First-principles data

MACE-MPA-0 (machine-learned potential) run on ordered YTa₀.₅Nb₀.₅O₄ in #5 finished: bulk modulus = 141 GPa